Simulation summary

When the reaction Hf(NEtMe)4 → HfC12H32N4(H)* (in which the surface's O-H bond parts, with what it took from the surface in brackets; Hf(NEtMe)4 = tetrakis(ethylmethylamido)hafnium) at a full inhibitor layer of bis(dimethylamino)dimethylsilane (bound by SiMe2(NMe2)2 + H* → SiC4H12N* + C2H7N; 1.7 per nm²) on amorphous HfO2 with 6.7 OH per nm² (1.19 nm² cell) is calculated with optB88-vdW//r²SCAN+rVV10 (remark: not checked against measurements; one patch of a glass that a learned potential made), the TS energy relative to separated reactants is -0.78 eV and the change in transition-state energy on inhibition, inhibited minus uninhibited, most favourable site on each surface is 0.96 eV.